DFT results

Compound	Symmetry	Theory	Result
Zr3Rh2Au3	P-62m	r2SCAN	principal component of the electric field gradient at the gold site 29.1 ×10²¹ V/m²; EFG asymmetry parameter η at the Au site 0.14; magnitude of e²qQ/h at the Au site 385 MHz; highest ν_NQR(Au) 193 MHz
La4PdAgAu2	R-3m	r2SCAN	principal component of the electric field gradient at the gold site 1.41 ×10²¹ V/m²; EFG asymmetry parameter η at the Au site 0.00; magnitude of e²qQ/h at the Au site 18.7 MHz; highest ν_NQR(Au) 9.33 MHz
Zr2AuGa2	P4/mbm	r2SCAN	principal component of the electric field gradient at the gold site -6.30 ×10²¹ V/m²; EFG asymmetry parameter η at the Au site 0.00
SrIr2GeAs	I4mm	r2SCAN	principal component of the electric field gradient at the iridium site 5.92 ×10²¹ V/m²; EFG asymmetry parameter η at the Ir site 0.26
Sr2CuAl	R3m	r2SCAN+rVV10	principal component of the electric field gradient at the copper site 5.04 ×10²¹ V/m²; EFG asymmetry parameter η at the Cu site 0.00; magnitude of e²qQ/h at the Cu site 26.8 MHz; highest ν_NQR(Cu) 13.4 MHz; principal component of the electric field gradient at the aluminum site 2.09 ×10²¹ V/m²; EFG asymmetry parameter η at the Al site 0.00
Cu2HgMnS4	I-42m	r2SCAN	principal component of the electric field gradient at the mercury site 2.03 ×10²¹ V/m²; EFG asymmetry parameter η at the Hg site 0.00
Ca2NiIrO6	C2/m	r2SCAN+U	principal component of the electric field gradient at the iridium site -2.51 ×10²¹ V/m²; EFG asymmetry parameter η at the Ir site 0.94; magnitude of e²qQ/h at the Ir site 49.6 MHz; highest ν_NQR(Ir) 28.2 MHz
La2YCu	P4mm	r2SCAN	principal component of the electric field gradient at the yttrium site 4.03 ×10²¹ V/m²; principal component of the electric field gradient at the copper site -1.19 ×10²¹ V/m²; EFG asymmetry parameter η at the Cu site 0.00; magnitude of e²qQ/h at the Cu site 6.36 MHz; highest ν_NQR(Cu) 3.18 MHz
Mg3AuGa3	C2/m	r2SCAN	principal component of the electric field gradient at the gold site -19.0 ×10²¹ V/m²; EFG asymmetry parameter η at the Au site 0.72; magnitude of e²qQ/h at the Au site 252 MHz; highest ν_NQR(Au) 136 MHz
MnCu3Au3	P6_3/m	r2SCAN	principal component of the electric field gradient at the gold site 5.73 ×10²¹ V/m²; EFG asymmetry parameter η at the Au site 0.45; magnitude of e²qQ/h at the Au site 75.8 MHz; highest ν_NQR(Au) 39.1 MHz
Ti2PdPtCu2Al2	P-4m2	r2SCAN	principal component of the electric field gradient at the platinum site -0.79 ×10²¹ V/m²; EFG asymmetry parameter η at the Pt site 0.00
AuZn6Ga	P-1	r2SCAN	principal component of the electric field gradient at the gold site 26.1 ×10²¹ V/m²; EFG asymmetry parameter η at the Au site 0.09; magnitude of e²qQ/h at the Au site 345 MHz; highest ν_NQR(Au) 173 MHz
La6AuIn2	P-62m	r2SCAN	principal component of the electric field gradient at the gold site 31.4 ×10²¹ V/m²; EFG asymmetry parameter η at the Au site 0.07; magnitude of e²qQ/h at the Au site 415 MHz; highest ν_NQR(Au) 208 MHz
PtCu2Sn4	R-3m	r2SCAN	principal component of the electric field gradient at the platinum site -10.3 ×10²¹ V/m²; EFG asymmetry parameter η at the Pt site 0.00
La2CuAu	Pmc2_1	r2SCAN	principal component of the electric field gradient at the gold site -25.3 ×10²¹ V/m²; EFG asymmetry parameter η at the Au site 0.44
Mg13Ir	C2/m	r2SCAN	principal component of the electric field gradient at the iridium site 3.32 ×10²¹ V/m²; EFG asymmetry parameter η at the Ir site 0.68; magnitude of e²qQ/h at the Ir site 65.5 MHz; highest ν_NQR(Ir) 35.1 MHz